Computed values

Calculations on the (100) face of CsAgCl2 (space group P4/nmm, tetragonal) (d_slab = 5.0 Å) with HSEsol yield an electron affinity (EA) of 2.47 eV.

With HSE06 hybrid DFT, we obtain for Ni incorporated on the Mo sublattice (Ni_Mo) in MAX-phase Mo2GaC (1/16 substitution) a D(E) averaged from about 0.4 eV below to about 0.4 eV above EF of 0.384 states/eV per atom.

With B3LYP, we obtain for Fr4HgAsP (space group P21/m, monoclinic) (remark: doubtful: it includes the strain energy of another functional's geometry) an enthalpy of mixing ΔH_mix from the R-3m end members Fr4HgP2 and Fr4HgAs2 of 0.314 meV/atom.

With HSE06 hybrid DFT, we obtain for the (001) face of Ba2CoN2 (space group I4/mmm, tetragonal) (d_slab = 19.0 Å) (remark: doubtful) an electron affinity (EA) of 0.96 eV.

Calculations on neutral interstitial Pd (Pd_i) in NaPdTl2F6 (space group I4/mmm, tetragonal) (simulation box of 30 atoms) with GGA-PBEsol yield a D(E) averaged from about 0.4 eV below to about 0.4 eV above EF of 0.315 states/eV per atom.

With GGA-PBEsol, we obtain for the (10-10) face of MgHfSn2 (space group R-3m, rhombohedral) (d_slab = 3.8 Å) a work function Φ of 4.12 eV.

Calculations on In3BiS2SeTe3 (space group Imm2, orthorhombic) with GGA-PBEsol (remark: doubtful: the cell and its end members may not have kept one structure) yield an enthalpy of mixing ΔH_mix from the Imm2 end members In4S2SeTe3 and Bi4S2SeTe3 of -0.475 meV/atom.

Calculations on Pb incorporated on the In sublattice (Pb_In) (12-fold site) in CaZnIn5 (space group P4/mmm, tetragonal) (1/20 substitution) with r2SCAN meta-GGA yield a D(E) averaged from about 0.4 eV below to about 0.4 eV above EF of 0.378 states/eV per atom.